Computed values

With DD-PBE0 on HSE06 geometries, we obtain for a defect pair of a Zr dopant on a Hf site and a Ta dopant on a Hf site in polar orthorhombic hafnia (space group Pca21) (charge 0, spin 1/2, about C1 symmetry, nucleus: Zr with 7 O at 2.04 to 2.28 Å, part of the defect, 3.77 Å from the atom with the most spin) (remark: the electron may be partly the host's own) a site spin magnetisation (Voronoi-cell integration) of 0.020 electrons.